DFT results

| crystal | symmetry | case | functional | result |
|---|---|---|---|---|
| hexagonal Sr3NiC6 | P63/m | temperature: 300 | Boltzmann equation in PET-OMat, on a structure that the potential relaxed and DFT didn't | share of the lattice thermal conductivity that is tunnelling between modes at 300 K by the Boltzmann equation in a learned potential 10 %; share of the heat-carrying phonons' scattering that is by four-phonon collisions at 300 K by the Boltzmann equation in a learned potential 26 %; free path beyond which half of the heat is carried at 300 K by the Boltzmann equation in a learned potential 29.8 nm |
| orthorhombic MgI3(SCN) | Pmn21 | - | r2SCAN+rVV10 | theoretical band gap 0.78 eV |